* clean W(110), surface W atom (bonded to 10 W, and to F of the adsorbate; 0.1 Å above the adsorbate-free surface's top heavy atom; one of 3 alike) beside intact adsorbed WF6, adsorbed at an areal density of 0.88/nm²: r²SCAN+rVV10 (remark: at best metastable, as a reacted form is lower) smallest bonded W–W distance 2.68 Å, maximum bond distance r_max(W–W) 3.20 Å, substrate–adsorbate bond distance d(W–F) 2.10 Å